Calculated properties

C15H9Br2NO3 [P-1] / r2SCAN+rVV10 shifted to the HSE06 gap / refractive index at 589 nm (at 39° from b): 1.74 / refractive index at 589 nm (at 51° from a): 2.02 / refractive index at 589 nm (at 24° from c): 2.43
SrY2Ru [P4/mmm] / r2SCAN / mean Bader charge (Sr): 0.79 e / mean Bader charge (Y): 0.78 e / mean Bader charge (Ru): -2.34 e
tetragonal MgAu5Sb [P4/mmm] / r2SCAN / interband ε2 (3 eV): 7.0 / interband ε2 (5 eV): 4.1
SrPb2GeTe4 [P2/m] / r2SCAN shifted to the HSE06 gap+SOC / refractive index at 589 nm (along b): 4.48 / refractive index at 589 nm (at 48° from c): 4.32 / refractive index at 589 nm (at 29° from a): 4.78
trigonal ErCrTeO6 [P-31c] / r2SCAN+U / bulk modulus: 169 GPa
cadmium metagermanate perovskite [Pnma] / HSE06 / calculated band gap: 2.94 eV
Sr2MgAg2Zn [Ibam] / r2SCAN / energy of formation: -0.21 eV per atom
triclinic (N2H6)(C2O2N8) [P-1] / r2SCAN+rVV10 / hole mass (at 18° from b): 2.1 m_e / hole mass (at 10° from c): 5.7 m_e / hole mass (at 3° from the normal to the bc plane): 41 m_e
trigonal Mg7Ag2Ga [P3m1] / r2SCAN (remark: metallic, and in good metals electrons carry most of the heat) / bulk over shear modulus: 2.48 / longitudinal sound speed: 4.58 km/s / transverse sound speed: 2.34 km/s / mean sound speed: 2.63 km/s / Debye temperature: 282 K / minimum lattice thermal conductivity: 0.67 W/(m K)
monoclinic Rb2UCl5F [Cm] / r2SCAN+U / site moments (U): 1.61 μB
orthorhombic indium metal (In) [Cmcm] / r2SCAN / interband ε2 (0.5 eV): 41 / interband ε2 (0.75 eV): 57 / interband ε2 (1 eV): 70 / interband ε2 (1.25 eV): 49 / interband ε2 (1.5 eV): 31 / interband ε2 (2 eV): 15
hexagonal Mn4AuGaC2 [P-6m2] / r2SCAN / mean Bader charge (Mn): 0.93 e / mean Bader charge (Au): -0.64 e / mean Bader charge (Ga): -0.31 e / mean Bader charge (C): -1.39 e